Formula, Case, Method, Remark, C_Q (e²qQ/h) of ¹⁷O [MHz], Quadrupole asymmetry parameter η
low-density a-InGaZnO4 (ρ = 5.53 g/cm³), "O atom (bonded to 2 Ga and 1 Zn; to 1 In, 1 Ga and 1 Zn without the defect; 2.17 Å from the defect) at an O vacancy (charge +2; the missing O was bonded to 1 Ga and 2 Zn; nearest metals Zn at 2.2 Å, Ga at 2.3 Å, Zn at 2.5 Å, Zn at 3.1 Å and Ga at 3.7 Å)", DFT (r2SCAN), such values missed their lab check; a learned potential made the glass, 6.22, 0.57